crystal	space group	theory	result
Ag2S4Tl2U	C2/m	DFT (r2SCAN)	principal component of the electric field gradient at the thallium site 5.51 ×10²¹ V/m²; EFG asymmetry parameter η at the Tl site 0.89; principal component of the electric field gradient at the silver site 1.76 ×10²¹ V/m²; EFG asymmetry parameter η at the Ag site 0.17
CuNi2	P-3m1	DFT (r2SCAN)	plasma energy 6.71 eV; Fermi-surface rms average of vF 3.97 ×10⁵ m/s; resistivity–mean free path product (ρλ) 5.92 ×10⁻¹⁶ Ω m²; minimum plasma frequency 6.34 eV; Drude plasma energy (maximum over directions) 6.89 eV; resistivity–mean free path product along the best axis 5.55 ×10⁻¹⁶ Ω m²
KNi(N2HS2)(CN)2	P21/c	r2SCAN+rVV10	electron mass 5° off the ab-plane normal 0.68 m0; effective electron mass at 5° to the a direction 8.1 m0
Rb3Sr2PuO6	C2/m	r2SCAN+U	volume 18.6 Å³/atom
CrLi4O4	Cmcm	hybrid DFT (HSE06)	largest sphere-integrated Cr moment magnitude 1.56 μB
EuUO3	Pnma	r2SCAN+U	theoretical band gap 0.42 eV
KLa2OsO6	P21/c	DFT (r2SCAN)	n-type DOS effective mass 5.4 m0; effective DOS Nc (T = 300 K) 3.1e+20 cm⁻³; E(next same-spin CB) − E(lowest CB) 0.03 eV; hole mass 13 m0; hole DOS mass mdh 11 m0; VB effective density of states at 300 K 8.6e+20 cm⁻³
Y2Nb2C3	C2/m	DFT (r2SCAN)	real part ε1 of the complex permittivity for 633 nm light 2.0; imaginary part of the dielectric function at 633 nm 15
Mg5Y4Zr	P4/mmm	DFT (r2SCAN)	magnetisation μ0M 0.026 T; spin polarization at the Fermi level 3 %
Nb12Sn3Ge	Pmmm	DFT (r2SCAN)	density of states at the Fermi level 1.37 per eV per atom
β-barium dihydroxide	-	DFT (r2SCAN)	energy spacing of the two uppermost valence bands 0.00 eV
CrN3Sr	P21/m	DFT (r2SCAN)	local magnetic moment on Cr 1.09 μB